Computed values

At the PET-OMat-S (machine-learned potential) level, FeCoNi in I4mm (remark: without LO-TO splitting) shows an ω_max(Γ) of 259 1/cm.